Q: What does PET-OMAD-S (machine-learned potential) give for La3Te2S (I4/mmm) (remark: doubtful: the cell and its end members may not have kept one structure)?
A: The mixing energy relative to LaTe and LaS in the Fm-3m structure is 40.02 meV/atom.